| crystal | system | theory | remark | result |
|---|---|---|---|---|
| O vacancy in a-InGaZnO₄ | sample of 64 electron-trapping sites, Fermi energy at the conduction band edge | DD-PBE0 | a learned potential made the glass; not checked against measurements | share of sites whose stable charge is +2 27 % |
| oxygen vacancy in amorphous indium–magnesium oxide (In:Mg atomic ratio 5:1) | sample of 20 electron-trapping sites, Fermi energy at the conduction band edge | HSE06 | a learned potential made the glass; not checked against measurements | share of sites whose stable charge is +2 95 %; share of sites whose stable charge is 0 5 % |
| oxygen vacancy in amorphous In–Ga–Zn–O (In:Ga:Zn = 4:1:1) | sample of 22 electron-trapping sites, Fermi energy at the conduction band edge | HSE06 (relaxed in HSE06) | a learned potential made the glass; not checked against measurements | share of sites whose stable charge is +2 95 %; share of sites whose stable charge is 0 5 % |
| oxygen vacancy in amorphous In–Ga–Zn–O (In:Ga:Zn = 3:1:1) | sample of 30 electron-trapping sites, Fermi energy at the conduction band edge | r2SCAN | a learned potential made the glass; not checked against measurements | share of sites whose stable charge is +2 97 %; share of sites whose stable charge is 0 3 % |
| oxygen vacancy in amorphous gallium–zinc oxide (Ga:Zn atomic ratio 5:1) | sample of 32 electron-trapping sites, Fermi energy at the conduction band edge | HSE06 | a learned potential made the glass; not checked against measurements | share of sites whose stable charge is +2 12 % |